Simulation summary

formula & space group & system & method & remark & work function Φ [eV] \\
\hline
ZrVSb(001) slab & #139 & 14.3 Å slab & BLYP & - & 2.67 \\
MoMnAs(110) slab & #216 & 11.9 Å slab & PBEsol & doubtful & 4.47 \\
TiMn$_2$Sb(110) slab & #225 & 6.4 Å slab & r2SCAN & doubtful & 4.15 \\
Fe$_3$CoNi & - & (11-20)-oriented slab, about 7 Å thick, with manganese in place of the outermost iron & WC & - & 3.56 \\
Sc$_6$PtCu$_5$(010) slab & #65 & 6.8 Å slab & WC & - & 2.90 \\
Zr$_2$CoGa$_3$ & - & (10-10)-oriented slab, about 9 Å thick, orientation given in the ordered crystal's axes, with silicon in place of the outermost gallium & r2SCAN & - & 3.56 \\
Sr$_2$Zn$_3$(110) slab & #64 & 7.4 Å slab & r2SCAN & - & 2.66 \\
La$_3$Pd$_3$Ge(010) slab & #44 & 8.6 Å slab & HSE06 & - & 3.20 \\
Ag$_4$Cu$_3$(001) slab & #12 & 7.5 Å slab & HSE06 & - & 3.93 \\
Ir$_2$AuZn$_3$(110) slab & #123 & 4.4 Å slab & HISS & - & 4.69 \\
FeNi$_2$(110) slab & #139 & 3.5 Å slab & WC & - & 4.57 \\
HfPdNiAl(11-20) slab & #187 & 6.2 Å slab & HISS & - & 4.40 \\